DFT results

compound & space group & case & functional & result \\
\hline
ThTiN$_2$ & Cmcm & - & DFT-r2SCAN & mean atomic volume 14.8 Å^3/atom \\
Mg$_2$RuO$_4$ & P4$_1$22 & - & DFT-r2SCAN & ρ$_{calc}$ 4.69 g cm⁻³; formation energy with respect to competing phases 35 meV atom⁻¹; cohesive energy E$_c$ 5.19 eV per atom \\
LiIn$_2$GaAs$_2$Te$_2$ & P$\bar{4}$m2 & - & r2SCAN+rVV10 & formation energy from the elements -0.54 eV per atom \\
β-Gd$_2$B$_4$O$_9$ & - & - & DFT-HSE06 & calculated minimum vertical gap between the valence and conduction bands 7.28 eV \\
Ca$_7$Mn$_8$Si$_{17}$O$_{48}$ & P1 & (1$\bar{1}$0) face & r2SCAN+U & E$_{surf}$ 0.76 J m⁻² \\
V$_4$O$_9$ & C2/m & - & DFT-r2SCAN & bulk modulus B$_0$ 166 GPa \\
HeZr10Si6 & P-62m & no spin & DFT-r2SCAN & mean atomic volume 18.4 Å^3/atom \\
DyY$_3$S$_6$ & P2$_1$/m & - & r2SCAN+rVV10 & bulk modulus B$_0$ 88 GPa \\
Ru$_9$Al$_7$ & Pm$\bar{3}$m & - & DFT-PBEsol & ρ$_{calc}$ 8.61 g cm⁻³; formation energy with respect to competing phases 40 meV atom⁻¹; density of states at the Fermi level 0.73 per eV per atom \\
Sr2ZrSnSi2O10 & Pna21 & - & DFT-HSE06 & calculated minimum vertical gap between the valence and conduction bands 5.58 eV; ρ$_{calc}$ 4.22 g cm⁻³; formation energy with respect to competing phases 53 meV atom⁻¹ \\
La$_3$N$_4$H$_3$ & R3m & - & DFT-r2SCAN & mean atomic volume 14.6 Å^3/atom \\
WCoP & P$\bar{6}$2m & - & DFT-r2SCAN & bulk modulus B$_0$ 286 GPa \\